Simulation summary

BaAg2Bi2 (P-1), In substituting for Ag (6-fold site), 1 in 12
functional: HSE06
ΔE_sub: -0.14 eV

Au2SnBi (Pmmn), (100) slab, 11.0 Å film
functional: BLYP
remark: doubtful: it includes the strain energy of another functional's geometry
γ_surf: 0.27 J m-2

Sr2AlNbO6 (Fm-3m), Co_Al, 1 in 4
functional: DD-RSH-CAM
computed widest gap in the density of states around E_F: 5.925 eV
computed ε(lowest unoccupied) − ε(highest occupied): 5.925 eV

CaYAgAl (F-43m), (110) slab, 12.8 Å film
functional: LDA
electron work function: 3.58 eV

CsKLiAlH6 (F-43m)
functional: HSE06
hole effective mass m_h* harmonically averaged over directions: 0.687 m_e
Voigt–Reuss–Hill shear modulus: 13.86 GPa
aggregate Young's modulus Y (VRH): 35.72 GPa
maximum phonon frequency at Γ (simulation cell): 1422 cm^-1
isotropic Poisson ratio (VRH): 0.288
longitudinal sound speed in the polycrystalline material: 4.235 km s⁻¹

ordered W0.875Mo0.125 (Im-3m), neutral V_W (next to 2 Mo and 6 W), 32-atom cell
functional: r2SCAN+SOC
D(E) averaged from about 0.4 eV below to about 0.4 eV above E_F: 0.438 states/eV per atom

SrAuAs (I4_1md), (110) slab, 7.7 Å film
functional: HSE03
VBM depth below vacuum: 4.00 eV

BaAg2SiSe2Te2 (C2), neutral Si vacancy, 32-atom cell
functional: MN12-SX
computed widest gap in the density of states around E_F: 1.468 eV
computed ε(lowest unoccupied) − ε(highest occupied): 1.468 eV

FeCo2Ga (Fm-3m), Si_Co, 1 in 16
functional: PBEsol
D(E) averaged from about 0.4 eV below to about 0.4 eV above E_F: 0.627 states/eV per atom
near-E_F spin polarization: -35.71 %
net magnetic moment of the simulation cell (spin only): 40.08 Bohr magnetons
maximum site-projected spin moment: 2.798 Bohr magnetons

ZrCo4Pd (F-43m), neutral Zr_Pd, 24-atom cell
functional: HISS
D(E) averaged from about 0.4 eV below to about 0.4 eV above E_F: 0.299 states/eV per atom
near-E_F spin polarization: 20.25 %
net magnetic moment of the simulation cell (spin only): 24.01 Bohr magnetons
maximum site-projected spin moment: 1.954 Bohr magnetons

Co2NiAl5 (I4mm), (100) slab, 4.0 Å film
functional: HSE06
electron work function: 4.47 eV

Sc2Ni6Si (P-3m1), (0001) slab, 10.6 Å film
functional: PBEsol
γ_surf: 1.81 J m-2

CaTi2O4-type MgAl2O4, S_O (next to 4 Al), 4.17% S
functional: GW (G0W0@r2SCAN)
computed widest gap in the density of states around E_F: 7.269 eV
computed ε(lowest unoccupied) − ε(highest occupied): 7.269 eV

ordered Mg0.4Cd0.6S0.8Se0.2 (Imm2), Te_S (site 2 of 4), 1 in 20
functional: r2SCANh
computed widest gap in the density of states around E_F: 2.668 eV
computed ε(lowest unoccupied) − ε(highest occupied): 2.668 eV

ordered Hf0.8Zr0.2Se1.2Te0.8 (P3m1), Sb_Te (site 2 of 4), 1 in 12
functional: rVV10
D(E) averaged from about 0.4 eV below to about 0.4 eV above E_F: 0.267 states/eV per atom

MgSn3O4, neutral V_Sn (site 1 of 2) in a sheet, 32-atom cell
functional: PBEsol
remark: doubtful
electron affinity χ: 4.63 eV

CsCuAs (C2/m), (010) slab, 4.1 Å film
functional: r²SCAN
mean nearest-neighbor separation: 2.754 angstrom
film thickness (nucleus to nucleus): 2.920 angstrom
minimum interatomic distance: 2.327 angstrom

Ca2Pd2Bi (C2/c), (010) slab, 5.6 Å film
functional: r²SCAN
remark: doubtful
D(E) averaged from about 0.2 eV below to about 0.2 eV above E_F: 0.362 states/eV per atom

AgNCO (P21/m), As substituting for N, 1 in 8
functional: rVV10
ΔE_sub: 1.38 eV

Zr7TaHg8 (C2/m), far pair
functional: r²SCAN
minimum Ta–Ta separation: 5.285 angstrom

Sr2GaTe4 (P2_1/m)
functional: r²SCAN
heat of formation: -1.24 eV/atom

TaTe4 (C2/c), In_Ta, 1 in 6
functional: HSE06
remark: doubtful: it includes the strain energy of another functional's geometry
ΔE_sub: 1.97 eV

ordered WS0.75Se1.25 (Pm)
functional: GFN1-xTB (tight binding)
remark: doubtful: it relaxed to a cell whose proportions differ from the given one's by over 8%
computed widest gap in the density of states around E_F: 1.443 eV
computed ε(lowest unoccupied) − ε(highest occupied): 1.443 eV

Zr2InN (Cmcm)
functional: PBEsol
remark: without LO-TO splitting
highest-frequency Γ mode without LO–TO splitting: 528 cm^-1

ScNi2Zn (P4/mmm), (110) slab, 11.0 Å film
functional: HSE06
computed E_g: 0.00 eV

Rh2Ir3Pt3 (C222)
functional: SCAN+rVV10
atomic volume: 13.9 Å³ per atom

Sc3Ru2In3 (P-62m), Cd substituting for In, 1 in 9
functional: HSE06
ΔE_sub: 0.37 eV

ordered Mg0.4Cd0.6Se0.4Te0.6 (Imm2)
functional: LDA
computed E_g: 0.94 eV

Ca2LaTaO6 (R-3), neutral O vacancy, 30-atom cell, from the pure elements
functional: r2SCAN+D3(BJ)-ATM
formation energy: 6.97 eV

SiO2 (P1)
functional: r²SCAN
cell parameter a: 4.918 angstrom
lattice parameter b: 7.086 angstrom
c-axis lattice parameter: 7.094 angstrom

Ba3SrRu2O9 (P-3m1), Co substituting for Ru, 1 in 6
functional: LDA
remark: doubtful
D(E) averaged from about 0.4 eV below to about 0.4 eV above E_F: 0.424 states/eV per atom
near-E_F spin polarization: 1.66 %
net magnetic moment of the simulation cell (spin only): 3.361 Bohr magnetons
maximum site-projected spin moment: 1.174 Bohr magnetons

RbCu2Br3 (Cmcm), I_Br (4-fold site), 1 in 12
functional: HSE06
computed widest gap in the density of states around E_F: 3.263 eV
computed ε(lowest unoccupied) − ε(highest occupied): 3.263 eV